Calculated properties

HNi(110) surface (space group No. 225), t_film = 21.1 Å by DFT-PBE -> z_max − z_min of the slab's atomic positions 19.61 Å, smallest interatomic separation 1.724 Å
antifluorite Li2S(111) surface (space group No. 225), t_film = 16.4 Å by DFT-PBEsol (remark: doubtful) -> z_max − z_min of the slab's atomic positions 14.53 Å, smallest interatomic separation 2.416 Å